Calculated properties

Crystal  Space group  Case  Method  Remark  Result
monoclinic HfO2  P21/c  C on O's site, on the O site with 3 Hf neighbours at a mean 2.08 Å, net spin 0 μB at charge +4 and 1 μB at charge +3, in a metastable form at charge +3  DD-r2SCAN  it has rearranged away from the named sites  (4+/3+) charge transition level above the VBM 3.29 eV; (4+/3+) charge transition level below the CBM 3.29 eV
Ta3N5  Cmcm  interstitial Ru  DD-RSH-CAM  a lower state may be missing; less sure for a partly filled d or f shell; a charge may not be stable; an unsure finite-size correction; this method missed its lab check  (5+/4+) charge transition level above the VBM 0.17 eV; (5+/4+) charge transition level below the CBM 2.13 eV
alpha-GeTe  R3m  Au on Ge's site  HSE06 + a hydrogenic model with r2SCAN's band mass  spin-orbit coupling matters here, and is left out; less sure for a partly filled d or f shell; this method missed its lab check  (0/-) charge transition level above the VBM 0.00 eV; (0/-) charge transition level below the CBM 0.73 eV
beta-SiC  -  point defect Nb_C  hybrid DFT (HSE06)  less sure for a partly filled d or f shell; a charge may not be stable  (3+/2+) charge transition level above the VBM 0.58 eV; (3+/2+) charge transition level below the CBM 1.65 eV; (2+/+) charge transition level above the VBM 0.73 eV; (2+/+) charge transition level below the CBM 1.50 eV
InGaZnO4  #10  Al_Zn–Li_Zn pair, chemically ordered cations, lowest-energy relaxed structure in each charge state  hybrid DFT (HSE06)  not checked against measurements  (+/0) charge transition level above the VBM 0.27 eV; d(ET − EV)/dp, +1/0 level -27 meV/GPa; pressure dependence of the (+1/0) level depth below EC, d(EC − ET)/dP 50 meV/GPa
GaAl7N8  #8  point defect Ta_i, ordered phase of the alloy  G0W0 from r2SCAN + r2SCAN relaxation energies  a lower state may be missing; not converged with the cell's size; spin-orbit coupling matters here, and is left out; less sure for a partly filled d or f shell; the host's gap may be too narrow; not checked against measurements  (0/-) charge transition level above the VBM 4.25 eV
cubic Y2O3  -  point defect Mo_i  r2SCAN with HSE06 band edges  a lower state may be missing; less sure for a partly filled d or f shell; a charge may not be stable; the host's gap may be too narrow  (2+/+) charge transition level above the VBM 3.15 eV; (2+/+) charge transition level below the CBM 2.50 eV
Mo atom inserted into amorphous HfAl2O5  -  average of the lowest-energy sites of the cells  DFT (r2SCAN)  not checked against measurements; a learned potential made the glass  (5+/3+) charge transition level above the VBM 1.66 eV; (3+/2+) charge transition level above the VBM 2.70 eV; (2+/0) charge transition level above the VBM 3.37 eV
Si-I  -  Bi_Si–V_Si pair, total magnetic moment 2 μB for q = +1 and 1 μB for q = 0  HISS  the spin is unsure; may be a broken-symmetry spin state; this method missed its lab check  (+/0) charge transition level above the VBM 0.29 eV; (+/0) charge transition level below the CBM 1.13 eV
Y3Al5O12 garnet  -  point defect Si_Y  G0W0 from r2SCAN + r2SCAN relaxation energies  a charge may not be stable; the host's gap may be too narrow; not converged with the cell's size; not checked against measurements  (0/-) charge transition level above the VBM 5.09 eV
an extra Ru atom in amorphous HfO2  -  mean over cells' lowest sites  r2SCAN+rVV10 on r2SCAN geometries  not checked against measurements; a learned potential made the glass  (4+/3+) charge transition level above the VBM 1.12 eV; (3+/2+) charge transition level above the VBM 1.56 eV; (2+/+) charge transition level above the VBM 2.39 eV; (+/0) charge transition level above the VBM 2.42 eV; (0/-) charge transition level above the VBM 3.66 eV
diamond (C)  -  point defect Fe_i  r2SCAN with HSE06 band edges  a lower state may be missing; less sure for a partly filled d or f shell; the host's gap may be too narrow  (+/0) charge transition level above the VBM 1.70 eV; (+/0) charge transition level below the CBM 3.60 eV; (0/-) charge transition level above the VBM 3.52 eV; (0/-) charge transition level below the CBM 1.78 eV; (-/2-) charge transition level above the VBM 4.83 eV; (-/2-) charge transition level below the CBM 0.47 eV
an extra Cu atom in amorphous Zn2SiO4  -  mean over cells' lowest sites  DD-PBE0 on r2SCAN geometries  not checked against measurements; a learned potential made the glass  (2+/+) charge transition level above the VBM 3.09 eV
α-Al2O3  #167  F_O–V_Al pair, ground-state configuration in each charge state  HSEsol  not checked against measurements  (0/-) charge transition level above the VBM 1.51 eV; d(ET − EV)/dp, 0/-1 level -1 meV/GPa; pressure dependence of the (0/-1) level depth below EC, d(EC − ET)/dP 50 meV/GPa
free-standing 1T-ZrSe2 monolayer with Ti at the Zr site  -  -  r2SCAN+rVV10 + spin-orbit coupling  such values missed their lab check  (2+/0) charge transition level above the VBM -0.73 eV; (2+/0) charge transition level below the CBM 1.42 eV; absolute (+2/0) transition level (vacuum level = 0) -6.56 eV; (0/-) charge transition level above the VBM 0.72 eV; (0/-) charge transition level below the CBM -0.03 eV; absolute (0/-1) transition level (vacuum level = 0) -5.11 eV
zincblende AlAs  -  point defect Ta_i  DD-RSH-CAM  a lower state may be missing; spin-orbit coupling matters here, and is left out; less sure for a partly filled d or f shell; this method missed its lab check  (2+/+) charge transition level above the VBM 1.20 eV; (2+/+) charge transition level below the CBM 1.03 eV; (+/0) charge transition level above the VBM 1.68 eV; (+/0) charge transition level below the CBM 0.56 eV
extra Mg atom in porous organosilicate glass (SiCOH) with two methyl groups to three Si  -  average of the lowest-energy sites of the cells  HSE06 on r2SCAN geometries  not checked against measurements; the glass is a bond-switching model  (2+/0) charge transition level above the VBM 3.95 eV
FeSi-type RuSi  #198  point defect Ta_i  hybrid DFT (HSE06)  an unsure finite-size correction; not converged with the cell's size; a lower state may be missing; spin-orbit coupling matters here, and is left out; less sure for a partly filled d or f shell; the guest may have taken a host atom's site; this method missed its lab check  (3+/+) charge transition level above the VBM 0.32 eV; (3+/+) charge transition level below the CBM 0.43 eV
an adatom of Ni on free-standing monolayer 1T-SnS2  -  -  hybrid DFT (HSE06)  the defect holds the carrier little better than the perfect sheet does; a charge is only barely stable; such values missed their lab check  (2+/+) charge transition level above the VBM 0.20 eV; (2+/+) charge transition level below the CBM 2.33 eV; absolute (+2/+1) transition level (vacuum level = 0) -7.24 eV
hafnon (HfSiO4)  -  point defect P_O  DD-RSH-CAM  an unsure finite-size correction; this method missed its lab check  (5+/+) charge transition level above the VBM 3.97 eV; (5+/+) charge transition level below the CBM 4.89 eV
alpha-Si3N4  #159  point defect Au_Si, 6c Wyckoff site, 4 N neighbors, mean distance 1.74 Å  G0W0 from r2SCAN + r2SCAN relaxation energies  spin-orbit coupling matters here, and is left out; less sure for a partly filled d or f shell; an unsure finite-size correction; the host's gap may be too narrow; not converged with the cell's size; not checked against measurements  (2-/3-) charge transition level above the VBM 3.78 eV
1T-HfS2  P-3m1  interstitial Mo  r2SCAN+rVV10 with HSE06 band edges  a lower state may be missing; less sure for a partly filled d or f shell  (3+/2+) charge transition level above the VBM 0.81 eV; (3+/2+) charge transition level below the CBM 1.04 eV
vacancy of Mo in free-standing monolayer MoSSe (Janus 2H)  -  -  r2SCAN+rVV10 + spin-orbit coupling  such values missed their lab check  (-/2-) charge transition level above the VBM 1.79 eV; (-/2-) charge transition level below the CBM -0.20 eV; absolute (-1/-2) transition level (vacuum level = 0) -4.02 eV
MgAl2O4 spinel  Fd-3m  C on Al's site  G0W0 from r2SCAN + r2SCAN relaxation energies  the host's gap may be too narrow; not converged with the cell's size; not checked against measurements  (+/0) charge transition level above the VBM 4.95 eV; (0/-) charge transition level above the VBM 5.48 eV